Simulation summary

Ga2In3P5 (space group C2), (100)-oriented surface, slab thickness = 4.5 Å
functional: DFT-LDA
electron affinity: 4.54 eV

AlInS2 (space group Ima2), (010)-oriented surface, slab thickness = 9.0 Å
functional: DFT (PBEsol)
electron affinity: 3.34 eV